Computed values

- Ta₁₆TlLi₁₅O₄₈ (space group P-1, no. 2): r2SCANh calculated band gap 3.01 eV
- InY₄S₂ (space group Cmcm, no. 63): r2SCAN shear modulus 40 GPa, Young's modulus 103 GPa
- larnite (C2S): r2SCAN+rVV10 density 3.37 g/cm³, energy above competing phases -20 meV/atom, cohesive energy 6.32 eV/atom [measured: density 3.28 g/cm³ (monoclinic (belite))]
- Ti₁₅Ca₈GeO₄₀ (space group Cm, no. 8): r2SCANh calculated band gap with spin-orbit coupling 4.23 eV, density 3.57 g/cm³, energy above competing phases 34 meV/atom
- ErPd3Zn2 (space group P63/mmc), (10-14) surface: r2SCAN work function 4.06 eV
- Hg₄Zn₈O₁₂H (space group P1, no. 1), no spin: r2SCAN volume 13.1 Å³ per atom
- Sc₂Ba₂O₅ (space group Ima2, no. 46): HSE06 volume 16.2 Å³ per atom
- anti-Ruddlesden–Popper Ca₄As₂O: G0W0@r2SCAN (with r2SCAN's spin-orbit coupling added) calculated least direct gap by G0W0 with spin-orbit coupling 2.72 eV, calculated excess of the least direct gap over the band gap by G0W0 with spin-orbit coupling 0.24 eV
- In₂SrTe₂Se₂ (space group Cccm, no. 66): r2SCAN+rVV10 density 5.31 g/cm³, energy above competing phases 40 meV/atom, cohesive energy 3.54 eV/atom
- CdMgTe₂ (space group P-4m2, no. 115): the study of doping limits (r2SCAN+rVV10, against HSE06's band edges) n-type doping limit below the conduction-band bottom 0.04 eV, p-type doping limit above the valence-band top 0.12 eV
- hafnium(IV) selenide (space group P-3m1, no. 164), Oᵢ: r2SCAN+rVV10, against HSE06's band edges defect's acceptor level, above the valence-band top 0.99 eV, defect's deepest level, from the nearer band edge 0.17 eV
- EuH (space group Fm-3m), (311) surface: r2SCAN work function 2.74 eV
- MnCu₂Te₂ (space group F-43m, no. 216): r2SCAN+rVV10 largest atomic moment 4.23 μB, magnetisation 0.00 T, lead of parallel spins over the best other order -46 meV per magnetic atom
- Zr₂GeSiTe₂ (space group P-4m2, no. 115): r2SCAN+rVV10 net magnetic moment 0.00 μB per atom
- gadolinium scandium oxide (space group Pnma, no. 62), neutral V_O, O-rich: r2SCAN formation energy 6.93 eV
- B2 iron rhodium (space group Pm-3m, no. 221): r2SCAN largest atomic moment 3.43 μB, magnetisation 1.92 T, size of the spin polarisation at Fermi level 82 %, lead of parallel spins over the best other order 56 meV per magnetic atom [measured: ordered moment 3.3 μB (CsCl type, for Fe, antiferromagnetic state, low temperature, near-equiatomic), saturation moment per atom 1.85 μB (CsCl-type, polycrystal, 52.0 at.% Rh; high-temperature ferromagnetic phase, extrapolated to 0 K, magnetization)]